Calculated properties

At the r2SCAN+rVV10 level, Bi(0001) [R-3m] on a GeS2(001) [P21/c] substrate shows a shortest distance across the interface of 3.34 Å and an interface dipole potential step ΔV of -0.08 eV.